Simulation summary

r2SCAN+rVV10 shifted to the HSE06 gap gives laurionite-type Ba(OH)I a na(589 nm) of 1.91, a RI at 589 nm (along b) of 1.94 and a refractive index at 589 nm for light polarized along c of 1.90.
DFT-r2SCAN gives Sc5ZrAl4 (P4/mmm, No. 123) (remark: metallic, and in good metals electrons carry most of the heat) a ratio of bulk to shear moduli (K/G) of 1.80, a vl of 6.30 km/s, a vt of 3.56 km/s, a mean acoustic wave velocity of 3.96 km/s, a Debye temperature (ΘD) of 433 K and a minimum lattice contribution to the thermal conductivity of 1.0 W m-1 K-1.
DFT-r2SCAN gives Ti2Ni2In (P4/mbm, No. 127) a Ti-3d N(EF) per eV per Ti atom of 0.72, a Ni-3d N(EF) per eV per Ni atom of 0.31, an In-5s N(EF) per eV per In atom of 0.017 and an In-5p N(EF) per eV per In atom of 0.23.
r2SCAN shifted to the HSE06 gap predicts that NaSi (C2/c, No. 15) has a calculated excess of the optical onset over the energy gap of 0.15 eV, an E_onset (direct absorption, α = 10/μm) of 2.16 eV, an absorption coefficient at 589 nm from direct transitions of 9.0 per μm and an ideal solar cell efficiency η (thickness L = 0.5 μm, direct absorption) of 24.3 %.
DFT-r2SCAN gives Mg2IrP (Amm2, No. 38) an imaginary part of the dielectric constant due to interband transitions at 0.5 eV of 9.9, an imaginary part of the dielectric constant due to interband transitions at 0.75 eV of 18, an imaginary part of the dielectric constant due to interband transitions at 1 eV of 21, an imaginary part of the dielectric constant due to interband transitions at 1.25 eV of 20, an imaginary part of the dielectric constant due to interband transitions at 1.5 eV of 25 and an imaginary part of the dielectric constant due to interband transitions at 2 eV of 15.
r2SCAN+rVV10 shifted to the HSE06 gap gives Tl3UGe2Te6 (C2/m, No. 12) a calculated excess of the optical onset over the energy gap of 0.34 eV, an E_onset (direct absorption, α = 10/μm) of 1.01 eV, an absorption coefficient at 589 nm from direct transitions of 26 per μm and an ideal solar cell efficiency η (thickness L = 0.5 μm, direct absorption) of 13.2 %.
r2SCAN+rVV10 predicts that C9H6OS (Pc, No. 7) has a splitting of the top two valence bands of 0.00 eV.
r2SCAN+rVV10 shifted to the HSE06 gap gives C8H8CuF6N4Sb (P-1) an index of refraction at 589 nm along a principal axis tilted 15° from b of 1.64, a 589 nm refractive index along an indicatrix axis inclined at 34° to a of 1.88 and a refractive index at 8° from [001] at a wavelength of 589 nm of 1.98.